## diamond cubic Si [Fd-3m], Au on Si's site next to interstitial C, charge -2, spin 1/2, about Cs symmetry, nucleus: Si with 1 C at 1.81 Å and 3 Si at 2.34 to 2.42 Å, 1.81 Å from the atom with the most spin
r2SCAN on HSE06 geometries results
remark: another electronic state than HSE06's; the isotropic part lacks core polarization
A_iso(²⁹Si): 9.66 MHz
A_dip(²⁹Si) (A∥ = A_iso + 2A_dip): -0.20 MHz

## 4H-SiC [P63mc], O on C's site next to a vacancy of Si, 4H polytype, charge -1, spin 1/2, on the hexagonal site of C and the quasi-cubic site of Si, about C1 symmetry, nucleus: Si with 4 C at 1.83 to 1.90 Å, 1.83 Å from the atom with the most spin
HSE06 hybrid DFT results
remark: the isotropic part lacks core polarization
A_iso(²⁹Si): 31.4 MHz
A_dip(²⁹Si) (A∥ = A_iso + 2A_dip): 0.94 MHz